Computed values

With PET-OMat-S (machine-learned potential), we obtain for Pb3Hg5S7Se in P3m1 a formation energy of -0.22 eV/atom.
With r²SCAN+D3(BJ), we obtain for Zr4SnS10 (zirconium tin sulfide) in C2/m, No. 12 a formation energy of -1.59 eV/atom.